According to r2SCAN+rVV10, C12H17NO4 [P-1] has an effective mass of holes at 14° to the a-axis of 4.4 m_e, a hole eff. mass (15° from ab-plane normal) of 8.6 m_e and a hole mass m_h at 8° off the b-axis of 30 m_e. According to r2SCAN+rVV10, BrF [No. 19] has a hole eff. mass (c direction) of 4.7 m_e, a m_h* along a of 5.4 m_e and a m*_h,b of 12 m_e. According to r2SCAN+rVV10, Li₂Cs₂TeSe [No. 99] has an ab-plane hole mass of 0.87 m_e and a hole eff. mass (c direction) of 4.2 m_e. According to r2SCAN+U, Mn3(SeO3)3·H2O [P-1] has a m*_h (6° off [11̄1̄]) of 1.0 m_e and a m*_h (15° off [111̄]) of 5.0 m_e. At the DFT-r2SCAN level, Gd₁₀S₁₉ (gadolinium sulfide) [No. 86] shows an ab-plane hole mass of 1.2 m_e. At the DFT-r2SCAN level, α-NiK₃O₂ shows a hole eff. mass (c direction) of 39 m_e. At the r2SCAN+rVV10 level, Cs₃CdI₅ (cesium cadmium iodide) [No. 62] shows a hole eff. mass (c direction) of 1.6 m_e, a m_h* along a of 5.5 m_e and a m*_h,b of 8.5 m_e. According to DFT-r2SCAN, MgTiNi₂Sb₂ (magnesium titanium nickel antimonide) [No. 122] has an ab-plane hole mass of 0.85 m_e and a hole eff. mass (c direction) of 0.84 m_e. At the r2SCAN+rVV10 level, K₂Au₂PaTe₄ (potassium gold protactinium telluride) [No. 12] shows a m*_h,b of 40 m_e and a m*_h (16° off [101]) of 41 m_e. According to DFT-r2SCAN, Li3Sr2TaN4 [Pnnm] has a hole eff. mass (c direction) of 0.89 m_e, a m*_h,b of 2.5 m_e and a m_h* along a of 8.1 m_e. At the r2SCAN+U level, YBi2MnO6 [P1] shows a hole eff. mass (4° from ab-plane normal) of 0.89 m_e, a m*_h (17° off [110]) of 3.8 m_e and a m*_h (14° off [11̄0]) of 8.4 m_e. According to DFT-r2SCAN, SmSnF7 [P21/c] has a m*_h,b of 9.8 m_e. According to DFT-r2SCAN, Cs3AuSi4 [Pmmn] has a hole eff. mass (c direction) of 0.21 m_e, a m_h* along a of 1.5 m_e and a m*_h,b of 26 m_e. According to DFT-r2SCAN, Sr₃Sm₂UN₆ (strontium samarium uranium nitride) [No. 12] has an effective mass of holes at 12° to the a-axis of 2.5 m_e, a m*_h,b of 4.3 m_e and a hole eff. mass (12° from ab-plane normal) of 5.5 m_e. At the r2SCAN+rVV10 level, K₂PbBeBr₆ (potassium lead beryllium bromide) [No. 146] shows an ab-plane hole mass of 7.2 m_e and a hole eff. mass (c direction) of 4.3 m_e. At the DFT-r2SCAN level, SrO2 [Immm] shows a m_h* along a of 1.2 m_e, a m*_h,b of 1.2 m_e and a hole eff. mass (c direction) of 3.2 m_e. At the DFT-r2SCAN level, BaBiSe₂O₆Cl [No. 36] shows a hole eff. mass (c direction) of 8.5 m_e, a m_h* along a of 9.9 m_e and a m*_h,b of 16 m_e. According to r2SCAN+rVV10, Rb₂AcPuTe₄ (rubidium actinium plutonium telluride) [No. 10] has a m*_h,b of 1.9 m_e, an effective mass of holes at 5° to the a-axis of 7.1 m_e and a hole eff. mass (5° from ab-plane normal) of 19 m_e. According to r2SCAN+rVV10, C₁₅H₉NO₄ [No. 2] has a hole mass m_h at 9° off the b-axis of 4.5 m_e and a m*_h (6° off [111]) of 5.9 m_e. According to r2SCAN+rVV10, Os₂Cs₄OCl₁₀ [No. 61] has a m*_h,b of 23 m_e, a m_h* along a of 27 m_e and a hole eff. mass (c direction) of 40 m_e. According to DFT-r2SCAN, CsAg2AlF6 [R-3] has an ab-plane hole mass of 42 m_e and a hole eff. mass (c direction) of 30 m_e. According to r2SCAN+U, VInBr₂F [No. 123] has an ab-plane hole mass of 7.6 m_e and a hole eff. mass (c direction) of 6.9 m_e. At the r2SCAN+U level, CoFeCrO4 [P4122] shows an ab-plane hole mass of 5.0 m_e and a hole eff. mass (c direction) of 18 m_e. At the r2SCAN+rVV10 level, Hg(IO3)2 [P21] shows a m*_h,b of 1.4 m_e, an effective mass of holes at 3° to the a-axis of 2.2 m_e and a hole eff. mass (3° from ab-plane normal) of 8.5 m_e. At the r2SCAN+rVV10 level, Na2CeCdSe4 [P2/m] shows a hole eff. mass (3° from bc-plane normal) of 0.99 m_e, a m*_h,b of 1.2 m_e and a hole effective mass m_h* at 3° from [001] of 1.7 m_e. According to DFT-r2SCAN, SrRhOsO₆ (strontium rhodium osmium oxide) [No. 149] has an ab-plane hole mass of 15 m_e and a hole eff. mass (c direction) of 8.0 m_e. At the DFT-r2SCAN level, As₆O₁₃ [No. 11] shows a [101] hole mass of 2.0 m_e, a m*_h,b of 2.1 m_e and a m*_h (19° off [101̄]) of 41 m_e. At the DFT-r2SCAN level, Sr3LaV3O12 [Cm] shows a m*_h,b of 2.8 m_e and a m*_h (21° off [101]) of 27 m_e. According to r2SCAN+U, MnCa₂SbO₆ [No. 2] has a m*_h (8° off [110]) of 0.64 m_e, a m*_h (9° off [11̄1̄]) of 2.4 m_e and a m*_h (4° off [11̄1]) of 2.5 m_e. According to r2SCAN+rVV10, NbCs₃Te₂S₂ [No. 42] has a m*_h,b of 1.0 m_e and a hole eff. mass (c direction) of 1.6 m_e. According to r2SCAN+rVV10, SrSbS2F [P-1] has an effective mass of holes at 16° to the a-axis of 1.8 m_e, a hole mass m_h at 16° off the b-axis of 2.9 m_e and an out-of-plane hole effective mass (⊥ ab) of 22 m_e. According to r2SCAN+rVV10, C₁₃H₁₆BF₂NO₃ [No. 1] has a m_h* along a of 3.2 m_e.